Computed values

Crystal, Symmetry, System, Functional, Result
Nb₂TaSi₆, C222, -, LDA, DOS near E_F (about ±0.4 eV) 0.317 states/eV per atom
PbGe₁₄Si, P3m1, at 2 GPa, GFN1-xTB (tight binding), DOS near E_F (about ±0.4 eV) 0.113 states/eV per atom
Ni₄BaO₇, P6₃/m, -, r²SCAN+rVV10, DOS near E_F (about ±0.4 eV) 0.302 states/eV per atom; degree of spin polarisation around E_F -97.87 %; largest local spin magnetic moment μ_spin 1.655 μB
Ni₅B₂, Cmmm, spins ferromagnetic, LDA, DOS near E_F (about ±0.4 eV) 0.996 states/eV per atom; degree of spin polarisation around E_F -10.98 %; largest local spin magnetic moment μ_spin 0.259 μB